Calculated properties

formula	system	theory	remark	thermochemical onset at 0 K [eV]
gas-phase electron-impact dissociative ionization SO2Br + e⁻ → O⁺ + SOBr + 2e⁻	-	PBE0-D3(BJ)//ωB97X-D3(BJ)	not checked against measurements	17.54
the gas-phase ion-pair formation e⁻ + AlBr → Al⁺ + Br⁻ + e⁻	-	CCSD(T)//ωB97X-D3(BJ)	not checked against measurements	7.17
gas-phase dissociative ionization e⁻ + W(OMe)4 → W(OMe)3⁺ + OCH3 + 2 e⁻	-	r2SCAN-D4//ωB97X-D3(BJ)	not checked against measurements	9.51
gas-phase dissociative electron attachment e⁻ + GeF4(OMe2) → GeF3(OMe2)⁻ (as loosely held pieces) + F	-	r2SCAN-D4//ωB97X-D3(BJ)	not checked against measurements	1.73
the gas-phase dissociative ionization e⁻ + InMe(NEt2) → InMe⁺ + NEt2 + 2 e⁻	-	r2SCAN-D4//ωB97X-D3(BJ)	not checked against measurements	8.30
gas-phase dissociative ionization e⁻ + IrCp(chd) → Ir(chd) + Cp⁺ + 2 e⁻	chd: 1,3-cyclohexadiene	r2SCAN-D4//ωB97X-D3(BJ)	not checked against measurements	13.41
gas-phase dissociative ionization e⁻ + AlH2(nPr) → AlH(nPr)⁺ + H + 2 e⁻	-	B2GP-PLYP-D3(BJ)//ωB97X-D3(BJ)	not checked against measurements	9.74
electron-induced dipolar dissociation of gaseous MoFCl into Cl⁻ and MoF⁺	-	CCSD(T)//ωB97X-D3(BJ)	not checked against measurements	8.54
electron-induced dipolar dissociation of gaseous RuI2 into I⁻ and RuI⁺	-	B2GP-PLYP-D3(BJ)//ωB97X-D3(BJ)	not checked against measurements	7.59
electron-attachment-induced fragmentation of vapor-phase BHF into BH⁻ and neutral F	-	B2GP-PLYP-D3(BJ)//ωB97X-D3(BJ)	not checked against measurements	6.29
the gas-phase dissociative electron attachment e⁻ + In(NH2)3 → In(NH2)2 + NH2⁻	-	PBE0-D3(BJ)//ωB97X-D3(BJ)	not checked against measurements	2.35
electron-attachment-induced fragmentation of vapor-phase PdCl2 into PdCl⁻ and neutral Cl	-	PBE0-D3(BJ)//ωB97X-D3(BJ)	not checked against measurements	0.48
SiH2(OCH2CF3)⁺ (rearranged) + H + 2e⁻ channel in the electron ionization of gas-phase SiH3(OCH2CF3)	-	ωB97M-V//ωB97X-D3(BJ)	not checked against measurements	10.33
gas-phase electron-impact dissociative ionization RuF2(OH) + e⁻ → F⁺ + RuF(OH) + 2e⁻	-	B2GP-PLYP-D3(BJ)//ωB97X-D3(BJ)	not checked against measurements	20.84
gas-phase dissociative electron attachment e⁻ + GeMe3I → GeMe2I + CH3⁻	-	CCSD(T)//ωB97X-D3(BJ)	not checked against measurements	3.33
the gas-phase dissociative electron attachment e⁻ + Me2NNH2 → (CH3)2NNH + H⁻	parent molecule: 1,1-dimethylhydrazine	ωB97M-V//ωB97X-D3(BJ)	not checked against measurements	2.60